First-principles data

BaCaCuTe3 [Cmcm]; r2SCAN+rVV10; Bader volume averaged over Ba sites 28.0 Å^3; Bader volume averaged over Ca sites 14.2 Å^3; Bader volume averaged over Cu sites 16.3 Å^3; Bader volume averaged over Te sites 42.9 Å^3
orthorhombic BaSrYSbO6 [P222]; r2SCAN meta-GGA; average electron effective mass 0.44 m_0
rhombohedral CePaN2 [R-3m]; HSE06 hybrid DFT; largest absolute integrated magnetization in any Ce atomic sphere 0.90 μB
TaRu2P [Cmcm]; r2SCAN meta-GGA; reflectance (λ = 450 nm) 55 %; reflectance (λ = 550 nm) 56 %; reflectance (λ = 633 nm) 58 %; reflectance (λ = 650 nm) 58 %
tetragonal CuGa2Te4 [P-42m]; r2SCAN+rVV10; reflectance (λ = 450 nm) 32 %; reflectance (λ = 550 nm) 28 %; reflectance (λ = 633 nm) 22 %; reflectance (λ = 650 nm) 22 %
tetragonal TiNb4Tc5 [P4/mmm]; r2SCAN meta-GGA; Re ε_r at 633 nm wavelength -1.4; dielectric loss factor ε″ at 633 nm wavelength 48
cubic Cs2InCrCl6 [Fm-3m]; r2SCAN+U+rVV10; volume 29.1 A^3/atom
rhombohedral BiCdO3 [R3]; r2SCAN shifted to the HSE06 gap; n(E ⊥ c) at 589 nm 2.87; refractive index along the c axis at 589 nm 2.53
YRuRhGe2 [I-4m2]; r2SCAN meta-GGA; 4s orbital population per Ge atom (occupied states) 1.3; centroid of the occupied Ge 4s PDOS (E_F = 0) -9.58 eV; 4p orbital population per Ge atom (occupied states) 2.8; centroid of the occupied Ge 4p PDOS (E_F = 0) -3.81 eV
Ni2IrB [Cmcm]; r2SCAN meta-GGA; Ni–B nearest-neighbor distance 2.04 Å; Ir–B nearest-neighbor distance 2.16 Å
tetragonal Rb2HfI4Br2 [I4/mmm]; r2SCAN + spin-orbit coupling; valence-band spin-splitting energy 0.00 meV; linear-in-k valence-band spin-splitting parameter 0.00 eV Å; spin-orbit split-off energy of the conduction band 0.28 eV; spin-splitting energy ΔE (CB) 0.00 meV; linear spin-splitting coefficient of the conduction band 0.00 eV Å
triclinic C8H15N3O3S [P-1]; r2SCAN+rVV10; average Bader charge of C 0.17 e; average Bader charge of H 0.12 e; average Bader charge of O -0.58 e; average Bader charge of N -0.60 e; average Bader charge of S 0.31 e